* Sr$_2$TaNbO$_7$ (strontium tantalum niobium oxide) (Amm2, No. 38): MS1 (remark: doubtful: it includes the strain energy of another functional's geometry) formation energy per atom -3.11 eV per atom
* Ba2Bi2O2Te3 (C2/m): optPBE-vdW (remark: doubtful: it includes the strain energy of another functional's geometry) formation energy per atom -1.51 eV per atom
* Fe6Co2N (I4/mmm): HSE06 (remark: doubtful: it includes the strain energy of another functional's geometry) formation energy per atom -0.17 eV per atom
* KMgSbCl$_6$ (P312, No. 149): SCAN+rVV10 (remark: doubtful: it includes the strain energy of another functional's geometry) formation energy per atom -1.70 eV per atom
* Zr$_2$FePtAs$_2$ (zirconium iron platinum arsenide) (I$\bar{4}$2d, No. 122): MACE-MPA-0 (machine-learned potential) formation energy per atom -0.75 eV per atom
* ordered Rb$_{2.5}$K$_{1.5}$ThSe$_4$ (P1, No. 1): r2SCAN formation energy per atom -1.60 eV per atom
* HfZrNb2Sn2 (I4mm): BLYP (remark: doubtful: it includes the strain energy of another functional's geometry) formation energy per atom -0.16 eV per atom
* Cs$_2$SnBr$_2$Cl$_2$I$_2$ (Fmmm, No. 69): rSCAN (remark: doubtful: it includes the strain energy of another functional's geometry) formation energy per atom -1.48 eV per atom
* Sc4Te4Se (C2/m): MACE-MPA-0 (machine-learned potential) formation energy per atom -1.33 eV per atom
* Zr$_6$IrTeSe (P$\bar{6}$2c, No. 190): r2SCAN formation energy per atom -0.84 eV per atom
* BiSbV2O8 (Pnc2): optB88-vdW (remark: doubtful: it includes the strain energy of another functional's geometry) formation energy per atom -2.14 eV per atom
* Mn-Pd-Ga compound MnPd$_3$Ga$_2$ (P4/mmm, No. 123): HSE06 (remark: doubtful: it includes the strain energy of another functional's geometry) formation energy per atom -0.73 eV per atom
* Sc2HfCu (P4/mmm): HSE06 (remark: doubtful: it includes the strain energy of another functional's geometry) formation energy per atom -0.09 eV per atom
* Y$_3$CTe (Cmcm, No. 63): r²SCAN+SOC (remark: doubtful: it includes the strain energy of another functional's geometry) formation energy per atom -0.95 eV per atom
* LaPt$_3$B (lanthanum platinum boride) (P4mm, No. 99): r²SCAN+SOC (remark: doubtful: it includes the strain energy of another functional's geometry) formation energy per atom -0.93 eV per atom
* RuNiSi (P3m1): PBEsol formation energy per atom -0.48 eV per atom